First-principles data

crystal; space group; case; theory; result
rhombohedral LiOsO3; R-3c; (0001) plane strained biaxially by +1.5%, remaining dimensions unchanged; PBE; "mean nearest-neighbour (NN) spacing 1.970 Å; shortest O–neighbor distance in the first coordination shell 1.968 Å; longest center-to-vertex distance in the O coordination polyhedron 1.975 Å"
InAuSb2; P-4m2; on the lattice of InGaSb2; PBE; "mean nearest-neighbour (NN) spacing 2.744 Å; Au-site bond length averaged over the 4 nearest neighbours 2.702 Å"
tetragonal GaAlP2; P-4m2; in the GaAlAs2 lattice; PBEsol; "mean nearest-neighbour (NN) spacing 2.456 Å; P-site bond length averaged over the 4 nearest neighbours 2.456 Å"
cubic TaNi; Pm-3m; in the TaRu lattice; PBEsol; "mean nearest-neighbour (NN) spacing 2.721 Å; Ni-site bond length averaged over the 8 nearest neighbours 2.721 Å"